Simulation summary

[rev-vdW-DF2] Pt(111) with no preadsorbed species, band of the Mo-O stretch of O bonded to Mo (one mode per cell) at the reacting site after the step MoO2Cl2 → MoO2Cl* + Cl*, lateral cell size 1.1 nm² (remark: such values missed their lab check in r2SCAN+rVV10; the product may have lower forms): ω_harm = 964 cm⁻¹
[r2SCAN+rVV10//rev-vdW-DF2] adsorbed SiH4 on Si-terminated TaSi2(10-12) carrying 9.2 pre-adsorbed Cl per nm², simulation cell of 1.53 nm² in the surface plane (remark: the same calculation in rev-vdW-DF2 missed its lab check on clean surfaces; the surface itself rearranges; an adsorbed state may be short-lived; the layer has a lower arrangement that the search missed; may include a further rebuilding of the surface; the layer is metastable; the clean surface was searched harder than the layer; it binds differently on the clean surface): coverage-induced change in adsorption energy from the clean surface (positive if weaker) = 0.72 eV
[HISS + transition-state theory with r2SCAN prefactors] intact O2 molecule in the interstitial space of amorphous In–Ga–Zn oxide (In/Ga/Zn = 1/3/6), mean over near-void sites (remark: a learned potential made the glass; not checked against measurements; only 4 of 8 sites gave a value; it may sooner change its charge at most sites; a lower hop is often missed; one hop doesn't show how mobile it is): log10 of the per-second rate of O2 relocation over the lowest barrier, 0 charge state, 100 °C = -15.7, log10 of the per-second rate of O2 relocation over the lowest barrier, 0 charge state, 250 °C = -8.0, log10 of the per-second rate of O2 relocation over the lowest barrier, 0 charge state, 400 °C = -3.7
[HSE06 ΔSCF] SiO2 on (001) silicon (model 4), O atom (bonded to 2 Si at 1.63 to 1.64 Å with an angle of 130°; 2.0 Å from the defect's centre; 2.4 Å into the amorphous SiO2 from the interface) at a Si dangling bond (backed by three O) with added F (charge 0; 4.0 Å into the amorphous SiO2 from the interface) in a stack (remark: atoms' shifts narrowly missed their lab check; one small model of the interface): O 1s binding energy shift relative to the average inside the defect-free amorphous SiO2 = -0.12 eV
[PBEsol ΔSCF on r2SCAN+rVV10 geometries] clean monoclinic HfO2(001) surface, Cl atom (in Cl3Si; bonded to Si; one of 2 alike) of reacted SiCl4 (split into Cl3Si (on Hf and O) and Cl (on Hf)), adsorbate coverage of 0.95 per nm² (remark: its lab check passed, but had no case like this; the surface is metastable, as it has a lower form; includes a rearrangement of the slab; other products may be lower): Cl 2p3/2 binding energy (referenced to the vacuum level of the adsorbate-free surface, calibrated to one measured line) = 206.00 eV
[RPBE on rescaled rev-vdW-DF2 geometries] I-for-Si substitution at one site 2.7 Å below the Si-terminated hexagonal MoSi2(10-11) surface (remark: the same calculation in rev-vdW-DF2 missed its lab check on pure metals; metastable, as a structure with a displaced host atom lies over 1 eV lower): substitution energy of I for Si (I referenced to gas-phase HI minus ½ H2, Si to solid Si) = 4.46 eV, E_seg (vs. equivalent site 4.5 Å deep, negative when this site is preferred) = -0.55 eV
[transition-state theory on PBEsol with r2SCAN+rVV10's prefactor] a single Au adatom at a close-packed step of Au(100) (remark: the same calculation in r2SCAN+rVV10 missed its lab check on barriers; the prefactor is assumed, and may be tenfold off): push-out rate per path for descending the step at 25 °C = 78 s⁻¹, push-out rate per path for descending the step at 100 °C = 9900 s⁻¹, push-out rate per path for descending the step at 250 °C = 2.4e+06 s⁻¹, push-out rate per path for descending the step at 400 °C = 5.2e+07 s⁻¹
[r2SCAN] amorphous InGaZnO_x (In/Ga/Zn molar ratio 1/2/1), H atom (neighbours Zn at 1.76 Å (which has 3 O), In at 1.99 Å (5 O); nearest O at 2.75 and 2.79 Å) at an O vacancy holding two H (charge +2; as one H on metal and a hydroxyl; the missing O was bonded to 2 In, 1 Ga and 1 Zn; nearest metals Zn at 2.0 Å, In at 2.2 Å, In at 2.3 Å, Ga at 2.5 Å and In at 3.4 Å) (remark: such values missed their lab check, which had only other elements; a learned potential made the glass; the sign means little, as η is near 1): ²H C_Q = 0.034 MHz, electric-field-gradient (EFG) asymmetry η = 0.97
[binary-encounter-Bethe (BEB) theory on G0W0 levels//ωB97X-D3(BJ)] gaseous W(C6H6)2, name: bis(benzene)tungsten (remark: not checked against measurements): 50 eV total electron ionisation (EI) cross-section = 39.6 Å², 70 eV total electron ionisation (EI) cross-section = 40.4 Å², 100 eV total electron ionisation (EI) cross-section = 38.2 Å², 200 eV total electron ionisation (EI) cross-section = 29.4 Å², 500 eV total electron ionisation (EI) cross-section = 16.8 Å², 1000 eV total electron ionisation (EI) cross-section = 10.1 Å²
[r2SCAN on r2SCAN+rVV10 geometries] bare diamond(100), with symmetric dimers (2×1), C atom (in C2H5S; bonded to 3 H and C) of reacted EtSH (split into C2H5S (on C) and H (on C)), coverage 0.99 per nm² (remark: other products may be lower): Q_Bader of C (ground state) = 0.08 e, C Bader charge (core-hole state, incl. hole charge) = -1.09 e, screening electrons gained by the adsorbate with the core hole (Bader count, which overstates charge transfer) = 0.23
[PBEsol] Co (Fm-3m, #225), tensile axis ∥ [100], all other σij = 0 (remark: past the first instability in PBEsol): strain energy at 15% tensile strain = 135.4 meV atom⁻¹, strain energy at 17.5% tensile strain = 181.5 meV atom⁻¹, strain energy at 20% tensile strain = 231.9 meV atom⁻¹, strain energy at 22.5% tensile strain = 285.8 meV atom⁻¹, strain energy at 25% tensile strain = 342.4 meV atom⁻¹, strain energy at 27.5% tensile strain = 400.0 meV atom⁻¹
[r2SCAN] polar orthorhombic (Pca21) HfO2 with Gd on 6.25% of the cation sites and compensating vacancies on 1.56% of the O sites, clamped to the polar phase's (001) plane at +1% biaxial strain, in its own lowest orientation, one quasi-random Hf30Gd2O63 cell (remark: not checked against measurements): minimum pseudocubic lattice parameter = 5.030 Å, intermediate-length cell edge in the pseudocubic setting = 5.100 Å, longest cell edge in the pseudocubic setting = 5.320 Å